{"compound": "Ga3MnLa3Ge2", "space_group": "P-62m", "system": "(10-10)-oriented surface, thickness t = 12.4 Å", "method": "HSE06", "remark": "not the ground state", "density of states N(E) averaged over approximately EF ± 0.2 eV [states/eV per atom]": 0.418, "electron spin polarization in an energy window around EF [%]": -18.92, "maximum spin magnetic moment on a single atom [μ_B]": 3.998}
{"compound": "Ni5Rh4", "system": "film, in (100) orientation,, ~8 Å slab cut parallel to {110} of the cubic parent structure, with Fe occupying the outermost Ni sites", "method": "r2SCAN", "density of states N(E) averaged over approximately EF ± 0.2 eV [states/eV per atom]": 0.942, "electron spin polarization in an energy window around EF [%]": -54.17, "maximum spin magnetic moment on a single atom [μ_B]": 3.374}
{"compound": "AlZn4Ti5", "space_group": "P4/mmm", "method": "HSE06", "density of states N(E) averaged over approximately EF ± 0.2 eV [states/eV per atom]": 0.366, "electron spin polarization in an energy window around EF [%]": 21.63}
{"compound": "Al2ZnCu3", "space_group": "Imma", "system": "(001)-oriented surface, thickness t = 18.8 Å", "method": "r2SCAN+rVV10", "density of states N(E) averaged over approximately EF ± 0.2 eV [states/eV per atom]": 0.207}
{"compound": "AlW", "system": "film, in (001) orientation,, roughly 11 Å in thickness, outermost Al sites occupied by Ni", "method": "MS-B86bl", "remark": "doubtful", "density of states N(E) averaged over approximately EF ± 0.2 eV [states/eV per atom]": 0.718}
{"compound": "SnPd2Sc2", "space_group": "P4/mbm", "system": "(100)-oriented surface, thickness t = 7.5 Å", "method": "rev-vdW-DF2", "density of states N(E) averaged over approximately EF ± 0.2 eV [states/eV per atom]": 0.618}
{"compound": "PdRhSc2", "space_group": "P4/mmm", "system": "(110)-oriented surface, thickness t = 9.0 Å", "method": "PBEsol", "density of states N(E) averaged over approximately EF ± 0.2 eV [states/eV per atom]": 0.671}
{"compound": "PtCaAs", "space_group": "P-6m2", "system": "(11-20)-oriented surface, thickness t = 4.2 Å", "method": "r2SCAN", "density of states N(E) averaged over approximately EF ± 0.2 eV [states/eV per atom]": 0.479}
{"compound": "CaYS2", "space_group": "P4/mmm", "system": "(110) surface, 11.0 Å film", "method": "LDA", "density of states N(E) averaged over approximately EF ± 0.2 eV [states/eV per atom]": 0.298}
{"compound": "SnTaZrSe6", "space_group": "Cm", "system": "two-dimensional structure, 2-layer", "method": "vdW-DF-C09", "density of states N(E) averaged over approximately EF ± 0.2 eV [states/eV per atom]": 0.271}
{"compound": "SnZr2", "space_group": "Pnma", "system": "(001)-oriented surface, thickness t = 9.1 Å", "method": "r2SCAN+SOC", "density of states N(E) averaged over approximately EF ± 0.2 eV [states/eV per atom]": 1.006}
{"compound": "Al2ZnSc2", "space_group": "P4/mbm", "system": "(100)-oriented surface, thickness t = 13.1 Å", "method": "r2SCAN", "density of states N(E) averaged over approximately EF ± 0.2 eV [states/eV per atom]": 0.737}